Computed values

1. germanium-I, F substitutional (F<sub>Ge</sub>): r2SCAN with HSE06 band edges (remark: an unsure finite-size correction; not converged with the cell's size; spin-orbit coupling matters here, and is left out; this method missed its lab check) trap level E<sub>t</sub> − E<sub>v</sub> (-1/0) 0.40 eV, trap depth E<sub>c</sub> − E<sub>t</sub> (-1/0) 0.36 eV
2. vanadium on S's site in free-standing monolayer 2H-MoS2: dielectric-dependent range-separated hybrid r2SCAN (remark: such values missed their lab check) trap level E<sub>t</sub> − E<sub>v</sub> (0/+1) 0.83 eV, trap depth E<sub>c</sub> − E<sub>t</sub> (0/+1) 1.93 eV, ε(+1/0) − E<sub>vac</sub> -5.83 eV, trap level E<sub>t</sub> − E<sub>v</sub> (-1/0) 2.16 eV, trap depth E<sub>c</sub> − E<sub>t</sub> (-1/0) 0.60 eV, ε(0/-1) − E<sub>vac</sub> -4.50 eV
3. single Pd adatom on a freestanding 1T-PtSe<sub>2</sub> monolayer: rev-vdW-DF2 (remark: such values missed their lab check) trap level E<sub>t</sub> − E<sub>v</sub> (0/+1) -0.06 eV, trap depth E<sub>c</sub> − E<sub>t</sub> (0/+1) 1.36 eV, ε(+1/0) − E<sub>vac</sub> -5.92 eV, trap level E<sub>t</sub> − E<sub>v</sub> (-1/0) 1.54 eV, trap depth E<sub>c</sub> − E<sub>t</sub> (-1/0) -0.24 eV, ε(0/-1) − E<sub>vac</sub> -4.32 eV
4. Nb on Mo's site in free-standing monolayer 2H-MoTe2: rev-vdW-DF2 (remark: such values missed their lab check) trap level E<sub>t</sub> − E<sub>v</sub> (-1/0) 0.34 eV, trap depth E<sub>c</sub> − E<sub>t</sub> (-1/0) 0.77 eV, ε(0/-1) − E<sub>vac</sub> -4.74 eV
5. 2H-tungsten diselenide (space group P6<sub>3</sub>/mmc), Fe in an interstitial position (Fe<sub>i</sub>): DD-RSH-CAM (remark: a lower state may be missing; less sure for a partly filled d or f shell; this method missed its lab check) trap level E<sub>t</sub> − E<sub>v</sub> (+1/+2) 0.78 eV, trap depth E<sub>c</sub> − E<sub>t</sub> (+1/+2) 0.73 eV, trap level E<sub>t</sub> − E<sub>v</sub> (0/+1) 1.48 eV, trap depth E<sub>c</sub> − E<sub>t</sub> (0/+1) 0.03 eV
6. zinc-blende GeSi, Na in an interstitial position (Na<sub>i</sub>): DD-RSH-CAM + a hydrogenic model with r2SCAN's band mass (remark: a lower state may be missing; this method missed its lab check) trap level E<sub>t</sub> − E<sub>v</sub> (0/+1) 0.99 eV, trap depth E<sub>c</sub> − E<sub>t</sub> (0/+1) 0.02 eV
7. cubic dysprosium oxide (space group Ia-3), Cu in an interstitial position (Cu<sub>i</sub>): G0W0@r2SCAN + r2SCAN relaxation energies (remark: a lower state may be missing; less sure for a partly filled d or f shell; the carriers may be the host's own; the host's gap may be too narrow; not converged with the cell's size; not checked against measurements) trap level E<sub>t</sub> − E<sub>v</sub> (+1/+2) 1.37 eV
8. monoclinic GaAl<sub>7</sub>N<sub>8</sub> (space group Cm), H substituting for N (H<sub>N</sub>), ordered alloy, 4b site with 3 Al and 1 Ga nearest neighbors at an average distance of 1.90 Å: G0W0@r2SCAN + r2SCAN relaxation energies (remark: the host's gap may be too narrow; not converged with the cell's size; not checked against measurements) trap level E<sub>t</sub> − E<sub>v</sub> (0/+2) 3.22 eV, trap level E<sub>t</sub> − E<sub>v</sub> (-1/0) 4.91 eV
9. monoclinic IGZO (space group P2/m), Au substituting for Ga (Au<sub>Ga</sub>), cation-ordered cell, minimum-energy defect configuration for every charge state: DD-r2SCAN (remark: not checked against measurements) trap level E<sub>t</sub> − E<sub>v</sub> (-1/0) 2.99 eV, pressure coefficient of the (0/-1) transition level relative to the valence band maximum 12 meV/GPa, ∂(E<sub>CBM</sub> − ε(0/-1))/∂P 11 meV/GPa
10. quartz (silica) (space group P3<sub>2</sub>21), Be substituting for Si (Be<sub>Si</sub>), total spin moment of 0 μB in the 0 charge state and 1 μB in the -1 charge state: HISS (remark: the spin is unsure; this method missed its lab check) trap level E<sub>t</sub> − E<sub>v</sub> (-1/0) 3.01 eV, trap depth E<sub>c</sub> − E<sub>t</sub> (-1/0) 5.96 eV
11. HfSiO4 (space group I41/amd), Al on Si's site, net spin 2 μB at charge +1 and 1 μB at charge 0: HSE06 (remark: the same atoms are lower as another defect) trap level E<sub>t</sub> − E<sub>v</sub> (0/+1) 0.21 eV, trap depth E<sub>c</sub> − E<sub>t</sub> (0/+1) 7.04 eV
12. β-Si3N4 (space group P63/m), Bi on Si's site, net spin 1 μB at charge -2 and 0 μB at charge -3: r2SCAN (remark: it has rearranged away from the named sites; this method missed its lab check) trap level E<sub>t</sub> − E<sub>v</sub> (-3/-2) 4.56 eV, trap depth E<sub>c</sub> − E<sub>t</sub> (-3/-2) 0.43 eV